We ran HSE06+SOC on electrons as charge carriers in double perovskite Sr2CaUO6 (remark: The electrons are so heavy that they may hop rather than move in bands, which the calculation assumes) and found that its peak τ-scaled power factor σS²/τ at room temperature is 0.63 ×10¹⁰ W/(m K² s), its peak τ-scaled power factor σS²/τ at 600 K is 0.35 ×10¹⁰ W/(m K² s) and its peak τ-scaled power factor σS²/τ at 900 K is 0.24 ×10¹⁰ W/(m K² s).
When p-type conduction in RbSc3F10 [No. 51] is calculated with r²SCAN+SOC (remark: The holes are so heavy that they may hop rather than move in bands, which the calculation assumes), the peak τ-scaled power factor σS²/τ at room temperature is 15 ×10¹⁰ W/(m K² s), the peak τ-scaled power factor σS²/τ at 600 K is 17 ×10¹⁰ W/(m K² s) and the peak τ-scaled power factor σS²/τ at 900 K is 16 ×10¹⁰ W/(m K² s).
We ran HSE06+SOC on electrons as charge carriers in CuAlSnSe4 [No. 82] and found that its peak τ-scaled power factor σS²/τ at room temperature is 6.9 ×10¹⁰ W/(m K² s), its peak τ-scaled power factor σS²/τ at 600 K is 21 ×10¹⁰ W/(m K² s) and its peak τ-scaled power factor σS²/τ at 900 K is 36 ×10¹⁰ W/(m K² s).
We ran HSE06+SOC on electrons as charge carriers in SrSi(AsO4)2 [No. 12] and found that its peak τ-scaled power factor σS²/τ at room temperature is 2.8 ×10¹⁰ W/(m K² s), its peak τ-scaled power factor σS²/τ at 600 K is 7.8 ×10¹⁰ W/(m K² s) and its peak τ-scaled power factor σS²/τ at 900 K is 14 ×10¹⁰ W/(m K² s).
When holes in Sr3Al2O6 [I4/mmm] is calculated with HSE06+SOC, the peak τ-scaled power factor σS²/τ at room temperature is 6.5 ×10¹⁰ W/(m K² s), the peak τ-scaled power factor σS²/τ at 600 K is 18 ×10¹⁰ W/(m K² s) and the peak τ-scaled power factor σS²/τ at 900 K is 29 ×10¹⁰ W/(m K² s).
When p-type conduction in K2LiVO4 [No. 12] is calculated with HSE06+SOC (remark: The holes are so heavy that they may hop rather than move in bands, which the calculation assumes), the peak τ-scaled power factor σS²/τ at room temperature is 5.8 ×10¹⁰ W/(m K² s), the peak τ-scaled power factor σS²/τ at 600 K is 9.9 ×10¹⁰ W/(m K² s) and the peak τ-scaled power factor σS²/τ at 900 K is 11 ×10¹⁰ W/(m K² s).
We ran HSE06+SOC on electrons as charge carriers in barium metatitanate [No. 11] and found that its peak τ-scaled power factor σS²/τ at room temperature is 4.9 ×10¹⁰ W/(m K² s), its peak τ-scaled power factor σS²/τ at 600 K is 14 ×10¹⁰ W/(m K² s) and its peak τ-scaled power factor σS²/τ at 900 K is 22 ×10¹⁰ W/(m K² s).
When electrons in Bi3AlO6 [Cmc21] is calculated with HSE06+SOC, the peak τ-scaled power factor σS²/τ at room temperature is 9.3 ×10¹⁰ W/(m K² s), the peak τ-scaled power factor σS²/τ at 600 K is 15 ×10¹⁰ W/(m K² s) and the peak τ-scaled power factor σS²/τ at 900 K is 19 ×10¹⁰ W/(m K² s).